Compound & Symmetry & Case & Method & avg. NN distance r$_{NN}$ [angstrom] & Slab thickness d between the centres of the outermost atoms [angstrom] & Smallest interatomic separation [angstrom] \\
\hline
cuprostibite (Cu$_2$Sb) & - & (100) surface plane, 5.9 Å thick film & PBEsol & 2.513 & 4.162 & 2.464 \\
RhPd(110) slab & P4/mmm & 7.7 Å thick film & PBEsol & 2.644 & 5.790 & 2.623 \\
hcp Co & P63/mmc & (0001) surface, 13.9 Å film & PBEsol & 2.405 & 11.80 & 2.388 \\
TaSiC$_2$(11$\bar{2}$0) slab & P6$_3$mc & 8.0 Å thick film & PBE & 1.913 & 6.631 & 1.814 \\